formula  symmetry  functional  max. Γ phonon freq. (computed cell) [cm⁻¹]
rock-salt calcia  Fm-3m, #225  DFT-LDA  394.4